Calculations on a neutral N-on-C antisite defect in Ti4Si2CN (space group P-3m1, trigonal) (32-atom cell) with DFT (PBEsol) yield an average DOS within approximately ±0.4 eV of the Fermi level of 0.407 states/eV per atom.
Calculations on Ta substituting for Nb (next to 6 Nb, 5 Si and 4 Ti) in Ti5Nb5Si6 (space group Amm2) (1 in 10) with HISS yield an average DOS within approximately ±0.4 eV of the Fermi level of 0.496 states/eV per atom.
Calculations on substitutional Pd on the Si site in 1T-SiTe2 (1 in 9) with OFR2 (remark: doubtful: it includes the strain energy of another functional's geometry) yield a substitutional energy of -1.42 eV.
Calculations on the (1 0 0) surface plane of AlAu4Ti3 (space group I4/mmm, tetragonal) (4.4 Å film) with DFT (PBEsol) yield a specific surface energy of 1.54 J/m2.
With r2SCAN meta-GGA, we obtain for substitutional Rh on the Nb site (site 2 of 3) in 4H-NbSe2 (space group P-6m2, hexagonal) (1 in 12) an average DOS within approximately ±0.4 eV of the Fermi level of 0.656 states/eV per atom.
With DFT-LDA, we obtain for Ir substituting for Si in ε-FeSi (space group P213) (12.5% Ir) (remark: doubtful: the moment doesn't fit the electron count, so bands are partly filled on this k-mesh) a total spin magnetic moment of the cell of 7.708 μB and a largest atomic spin magnetic moment of 1.794 μB.
With DFT (PBEsol), we obtain for substitutional Cs on the Ba site in Cu2RhBa (space group R3m, rhombohedral) (1 in 8) a substitutional energy of 1.77 eV.
With r2SCAN meta-GGA, we obtain for a (110) film of AgAu8 (about 12 Å thick ({100} on the underlying cubic axes), with Cu for the outermost Au) a work function Φ of 4.22 eV.